Computed values

Zr3VO (Pm-3m)
functional: PBEsol+DMFT at 600 K with a fixed double counting
magnetic-ion contribution to the states at the poorer edge of the DMFT gap (0 if there is no gap or a wide band sets it): 0.00 %

Ba2Sm2ZnNiMnFeO10 (P-4m2, #115)
functional: r²SCANh
remark: 4f levels left out
computed minimum direct band gap: 2.63 eV

YNb3C3 (P4/mmm)
functional: DFT-r2SCAN
total magnetic moment per atom: 0.0 μB per atom

Ni2Sn3O8 (R-3m, #166)
functional: r²SCAN+U
shear modulus G: 58 GPa
elastic modulus (E): 147 GPa

SrCaNi2O4 (I4/mmm)
functional: DFT-r2SCAN
bulk elastic modulus: 123 GPa

SrBeScBO5 (Cm, #8)
functional: DFT-r2SCAN
computed bandgap: 3.8 eV

Sr3SnOSe4 (Pca2_1, #29)
functional: DFT-r2SCAN
E_form: -1.9 eV per atom

NiSO3·5H2O (P1)
functional: r²SCAN+rVV10
total magnetic moment per atom: 0.0 μB per atom